First-principles data

Crystal & Theory & Remark & Result \\
\hline
In0.0625Ga0.9375As0.5P0.5/In0.3125Al0.6875As0.375P0.625 heterostructure (substrate: GaAs(001)) & HSE06 + SOC & - & conduction band step from the first layer to the second layer -0.092 eV; valence band step from the second layer to the first layer 0.457 eV; calculated E_g(first layer) 1.662 eV; calculated E_g(second layer) 2.026 eV \\
Ni3C(01-12) (R-3c) deposited on CuPN2(100) (I-42d) & r2SCAN+rVV10 & - & minimum distance across the interface d_min 1.90 Å \\
HfSe3(001) (P2_1/m) grown on ThOSe(001) (P4/nmm) & r2SCAN+rVV10 with HSE06 band edges & - & valence band step from the substrate to the film 0.58 eV; conduction band step from the substrate to the film 0.10 eV \\
LaCrO3(110) (Pnma) deposited on Nb2O5(100) (C2/c) & r2SCAN+rVV10 & - & interface separation energy 1.78 J m⁻²; minimum distance across the interface d_min 1.95 Å; interfacial dipole energy -2.22 eV \\
Bi(01-12) (R-3m) deposited on TiS3(001) (P2_1/m) & r2SCAN+rVV10 & this method failed a lab check: work of separation & interface separation energy 0.40 J m⁻² \\
Pb0.5Ba0.5TiO3/CaSnO3 heterostructure (substrate: NaNbO3(001)) & a dielectric-dependent hybrid + SOC & - & valence band step from the second layer to the first layer 1.921 eV; calculated E_g(first layer) 2.420 eV; calculated E_g(second layer) 5.270 eV \\
Pd(111)–BaO(110) interface & r2SCAN+rVV10 & this method failed a lab check: a work of adhesion's change between two substrates & work of interfacial separation per unit area 1.43 J m⁻²; adhesion energy W_ad (capped at twice the metal's surface energy) 1.43 J m⁻²; equilibrium wetting angle θ_eq 104 degrees \\
P-62m Pd2Si(11-21) on I4122 CdAs2(110) & r2SCAN+rVV10 with HSE06 band edges & this method failed a lab check: a barrier's change between two metals on one substrate & n-SBH 0.27 eV; p-SBH 0.64 eV \\